crystal & space group & system & functional & remark & result \\
\hline
electron-impact cracking of TeO(OH)2 gas to Te(OH)2⁺ + O + 2e⁻ & - & - & ωB97M-V//ωB97X-D3(BJ) & not checked against measurements & thermochemical threshold E_th(0 K) 12.39 eV \\
InGaZnO4 quenched into the amorphous state at 270 K ps⁻¹ & - & Zn atom (bonded to 4 O; 3.89 Å from the defect) at an O vacancy holding one H (charge -1; as H on metal; the missing O was bonded to 1 In, 1 Ga and 2 Zn; nearest metals Zn at 1.8 Å, In at 2.0 Å, Ga at 2.2 Å, Zn at 2.3 Å and In at 3.4 Å) & DFT (r2SCAN) & such values missed their lab check; a learned potential made the glass; it may ionize in a larger cell; metals trap two of the electrons, and in HSE06 such forms are almost never as stable as charge +1; includes a lasting rearrangement of the glass & C_Q(⁶⁷Zn) 30.6 MHz; asymmetry parameter of the nuclear quadrupole interaction 0.42 \\
Au1 Cu3 & #221 & superlattice intrinsic stacking fault (SISF) on (111), 1/3[-1-12] shift, stretched by 3% perpendicular to the fault, work against the constant load included & PBEsol on r2SCAN geometries & the same calculation in r2SCAN missed its lab check & fault energy per unit area 47.4 mJ/m² \\
gaseous WOI & - & - & PBE0-D3(BJ) & - & dipole moment μ 1.51 D; ε_HOMO -6.75 eV; computed E_LUMO − E_HOMO 3.70 eV; zero-point vibrational energy (ZPVE) 8.0 kJ/mol; S°(298 K) 328 J/(mol K) \\
Pt2 Si3 & #194 & at the r2SCAN equilibrium geometry & LAK & - & Fermi velocity averaged over the Fermi surface 10.1 ×10⁵ m/s \\
Si(OH)2F-H + CH3CO3H reaction (Si–H oxidation, aqueous) & - & explicit solvation by 3 extra waters, 1 molar etchant, oxidation in more than one elementary step & ωB97M-V/SMD//B3LYP-D4 & this method missed its lab check & Gibbs free energy of association of the separated reactants into the reactant complex at 25 °C 14.6 kJ/mol; ΔG_TS1 referenced to the separate reactants (Si–O bond making and H transfer, T = 25 °C) 47.5 kJ/mol; Gibbs free energy of the intermediate (adduct) relative to the separated reactants at 25 °C 43.2 kJ/mol; ΔG(separated reactants → product complex) at 25 °C -436.1 kJ/mol \\
iPrOH adsorbed on bare Ti(0001) & - & adsorbed as the whole molecule, 0.84 per square nanometre & vdW-DF2 & at best metastable, as a reacted form is lower in r2SCAN+rVV10 & shortest O_ads–Ti_surf bond distance 2.38 Å \\
the gas-phase ion-pair formation e⁻ + ZrCpCl → ZrCp⁺ + Cl⁻ + e⁻ & - & - & PBE0-D3(BJ)//ωB97X-D3(BJ) & not checked against measurements & thermochemical threshold E_th(0 K) 7.43 eV \\
Σ9 (114)[1-10] symmetric tilt grain boundary in bcc W & - & tension ⊥ GB, T = 0 K, fixed lateral cell, 34-site bicrystal, min. width 4.5 Å, GB–GB distance 13 Å, E_cut 520 eV, ε vs. clean bicrystal length, tension > 0 & RPBE & - & normal traction at 0% strain -0.3 GPa; normal traction at 3% strain 10.6 GPa; normal traction at 6% strain 19.4 GPa; normal traction at 9% strain 26.2 GPa; normal traction at 12% strain 30.4 GPa; normal traction at 13.5% strain 31.1 GPa \\
amorphous multicomponent oxide with In, Ga and Zn cations in a mole ratio of 4:2:3 & - & O atom (neighbours Zn at 1.94 Å (which has 4 O), Ga at 2.06 Å (5 O), Zn at 2.12 Å (5 O), In at 2.30 Å (5 O); 3.25 Å from the defect) at an O vacancy (charge 0; the missing O was bonded to 3 In and 1 Zn; nearest metals In at 1.8 Å, Zn at 1.8 Å, In at 2.5 Å, In at 3.1 Å and Zn at 3.6 Å) & DFT (r2SCAN) & not checked against measurements; a learned potential made the glass; with the core hole its sign may differ & O 1s XPS binding energy shift (initial-state approximation) referenced to the mean of all O sites in the defect-free film 0.05 eV; O 1s binding energy shift in the initial-state approximation, relative to the same atom without the defect 0.64 eV \\
amorphous multicomponent oxide with In, Ga and Zn cations in a mole ratio of 1:1:4 & - & O atom (bonded to 1 In and 3 Zn; 3.77 Å from the defect) at interstitial H (charge +1; as a hydroxyl; nearest metals Zn at 2.5 Å, In at 2.6 Å, Ga at 2.7 Å, In at 2.8 Å and Zn at 2.9 Å) & HSE06 on r2SCAN geometries & such values missed their lab check; a learned potential made the glass & ¹⁷O NMR quadrupolar coupling parameter C_Q 4.06 MHz \\
a free-standing (001) film of 8 cation layers cut from monoclinic (P21/c) HfO2 & - & with 2 H2O taken up on each face per 26 Å² cell & HSE06 on r2SCAN+rVV10 geometries & not checked against measurements; sensitive to the arrangement of H; the k-mesh can miss a band edge & E_ea relative to the bulk conduction-band edge (mean of both sides) 1.34 eV \\